Simulation summary

* Ir6Pt2B8IBr2 [P-1, No. 2]: r²SCAN bulk modulus K 44 GPa
* Ir3O6(O2) [P21/c, No. 14], (100)-oriented surface: r²SCAN adsorption energy of the undissociated H2O molecule with the r²SCAN meta-GGA -0.25 eV